DFT results

Formula	Case	Method	Remark	Result
CHOH_ads on copper (111)	-	rev-vdW-DF2	this method missed its lab check	formation energy (against CH4(g), H2O(g) and H2(g)) 2.48 eV
gas-phase reaction MoO2(acac)2 → MoO2(acac) + acac	acac: acetylacetonate	r²SCAN-D4//PBE0-D3(BJ)	not checked against measurements	reaction enthalpy at 298 K 323.3 kJ/mol
4H-silicon carbide	C-on-Si antisite defect, 4H polytype, charge 0, C3v symmetry, local vibrational mode: the highest of 3, mostly of atoms other than the defect's C, in a phonon gap	r²SCAN	-	share of the mode's kinetic energy (on a C 1.68 Å from the defect's C, the higher in share of 2 such) 0.17; share of the mode's kinetic energy (on a C 1.67 Å from the defect's C) 0.14; share of the mode's kinetic energy (on a C 1.69 Å from the defect's C) 0.12; share of the mode's kinetic energy (on a C 1.68 Å from the defect's C, the lower in share of 2 such) 0.10
amorphous Si44N62H26 (a model of SiN:H at 20 at.% H concentration)	one He atom	transition-state theory on rev-vdW-DF2 on r²SCAN+rVV10 geometries	not checked against measurements; the glass is a bond-switching model; uncertain by an order of magnitude or more; a real film may be far more permeable	log10 of the permeability in mol/(m s Pa) (dilute gas, 25 °C, median over 5 cells) -26.1; log10 of the permeability in mol/(m s Pa) (dilute gas, 200 °C, median over 5 cells) -21.4; log10 of the permeability in mol/(m s Pa) (dilute gas, 400 °C, median over 5 cells) -19.0